Simulation summary

Y2NiCd [P21/m, No. 11] (keeping the Y2NiZn lattice) was studied in DFT-PBEsol, where its calculated energy band gap equals 0.00 eV.
Hf6C2B [P-31m, No. 162] (P-31m configuration, 33% heteroatomic pairs) was studied in SevenNet-0 (machine-learned potential), where its formation energy equals -0.60 eV atom⁻¹.
Within HSE06+D3, CSe2 (carbon diselenide) [Cmce, No. 64] (remark: doubtful) is found to have a conduction-band effective mass of 1.49 m_0.
Within hybrid DFT (HSE06), Sc9Al3SO2 [P-3m1, No. 164] (keeping the Y9Al3SO2 lattice) is found to have a DOS within ~0.4 eV of E_F of 0.714 states/eV per atom.
Within DFT (r2SCAN), Hf3FeIr2 [P4/mmm] is found to have a unit cell dimension a of 3.224 Å, a lattice constant c of 9.713 Å, a ρ_calc of 16.04 g/cm³, a mean nearest-neighbour (NN) spacing of 2.772 Å, a minimum distance from Hf to its nearest neighbors of 2.749 Å and a largest Hf–ligand distance in the first coordination shell of 3.321 Å.
Measurements on PdS2 (Pbca) find a formation enthalpy of -78.211 kJ/mol (298 K). Within DFT (LDA), 1T-palladium disulfide is found to have a formation energy of -0.41 eV atom⁻¹.
CuIn4AlTe8 [P-42m, No. 111] was studied in GW (G₀W₀@PBEsol), where its calculated smallest valence-to-conduction band gap at the same k-point equals 0.824 eV.
HfRh6Ga [P4/mmm, No. 123] was studied in r2SCAN-L (remark: doubtful: it includes the strain energy of another functional's geometry), where its formation energy equals -0.51 eV atom⁻¹.
MnCoPtAl [F-43m, No. 216] (-0.5% (110) biaxial strain) was studied in TPSS, where its net magnetization equals 1.25 μB per atom.
LiMgCoPb [F-43m, No. 216] (keeping the LiMgPtPb lattice) was studied in MACE-MPA-0 (machine-learned potential), where its longitudinal acoustic velocity (polycrystalline average) equals 3.049 km s⁻¹, its transverse wave speed c_T in a polycrystalline solid equals 1.780 km s⁻¹ and its elastic Debye temperature θ_D equals 223.6 K.
Ta2MoOs [Fm-3m, No. 225] (keeping the Ta2MoFe lattice) was studied in DFT (r2SCAN) (remark: doubtful), where its single-crystal elastic constant C12 equals 210.1 GPa.
potarite (PdHg) [P4/mmm, No. 123] (shear strain of +3% between the [100] and [001] directions) was studied in DFT (r2SCAN), where its mean nearest-neighbour (NN) spacing equals 2.841 Å, its minimum distance from Hg to its nearest neighbors equals 2.841 Å and its largest Hg–ligand distance in the first coordination shell equals 3.056 Å.